Computed values

Task: estimate the r2SCAN+rVV10 result for a free-standing HfO₂ slab (parent phase: tetragonal P42/nmc, orientation: (110), cation layers: 6) (indexed on a 3.6 × 3.6 × 5.2 Å cell, in-plane lattice relaxed, with areas as cut, bare, held to its symmetry) (remark: not checked against measurements; keeps its phase only while its symmetry is held).
Answer: surface energy γ (mean of both faces) 2.2 J m⁻², energy with respect to the bulk monoclinic (P21/c) phase 719.8 meV per cation and unsigned vacuum potential jump ΔV_vac between opposite faces 0.00 eV

Task: estimate the one-shot HSE06 on r2SCAN+rVV10 orbitals and geometries result for a vacuum-separated ZrO₂ (100) slab containing 6 cation planes and constructed from the non-centrosymmetric orthorhombic structure (space group Pca2_1) (polar axis c, with 1 HF taken up on each face per 26 Å² cell) (remark: not checked against measurements).
Answer: surface energy γ (mean of both faces, relative to the crystal and free HF at 0 K) 0.1 J m⁻², relative energy ΔE taking the bulk m-phase (P21/c) and isolated HF at 0 K as zero 77.3 meV per cation, parent-crystal ΔE vs. bulk monoclinic (P21/c) 62.4 meV per cation and reaction energy per HF taken up by the bare film (negative if exothermic) -2.115 eV

Q: What does HSE06 on r2SCAN+rVV10 geometries give for a vacuum-separated Hf₀.₅Zr₀.₅O₂ (100) slab containing 6 cation planes and constructed from the non-centrosymmetric orthorhombic structure (space group Pca2_1) (polar axis c, Hf and Zr in alternate planes, with 1 × (O replaced by NH) on each face per 26 Å² cell) (remark: not checked against measurements)?
A: The surface energy γ (mean of both faces, relative to the crystal and free NH3 and H2O at 0 K) is 2.1 J m⁻², the excess energy over the bulk monoclinic (P21/c) polymorph and free NH₃ and H₂O molecules at 0 K is 621.3 meV per cation, the parent-crystal ΔE vs. bulk monoclinic (P21/c) is 66.5 meV per cation and the E_sub per O replaced by NH (referenced to the clean slab, NH₃ consumed, H₂O formed, negative if favored) is 1.023 eV.